Simulation summary

r²SCAN+rVV10 run on clean Si0.25Ge0.75(001)-2×1, band of the rock of BH2 bonded to Si (one mode per cell) at the reacting site after the step BH3(g) → BH2* + H* (at the two atoms of one dimer (bare Si and bare Si)), 2.5 nm² cell (remark: not checked against measurements; the product may have lower forms) finished: infrared intensity per cell for polarization perpendicular to the surface = 0.0 km/mol
r²SCAN on HSE06 geometries run on HfO2 [Pca21], Lu on Hf's site, charge 0, spin 1/2, about C1 symmetry, nucleus: Hf with 7 O at 2.09 to 2.22 Å, 2.12 Å from the atom with the most spin (remark: a lower, rearranged state exists; the defect's images may have set the spin's place; the electron may be partly the host's own; the isotropic part lacks core polarization) finished: A_iso(¹⁷⁷Hf) = -15.1 MHz, axial part (A∥ − A_iso)/2 of the ¹⁷⁷Hf hyperfine tensor = -0.41 MHz
HISS run on ZnO, As replacing O (AsO), net magnetization 1 μB (q = +4), 0 μB (q = +3) (remark: it has rearranged away from the named sites; one charge is never the lowest (negative U); the same atoms are lower as another defect; an unsure charge correction; such values missed their lab check) finished: vertical emission energy for recombination of a conduction band electron with the defect in charge state +4 = 1.48 eV, vertical valence-band-to-defect transition energy, initial charge +4 = 1.98 eV
LAK on r²SCAN geometries run on amorphous multicomponent oxide with In, Ga and Zn cations in a mole ratio of 1:2:1, O atom (bonded to 1 In, 2 Ga and 1 Zn at 1.88 to 2.34 Å), sample 8, generated by quenching, no defect introduced (remark: such values missed their lab check; a learned potential made the glass) finished: oxygen-17 quadrupolar coupling C_Q = 3.41 MHz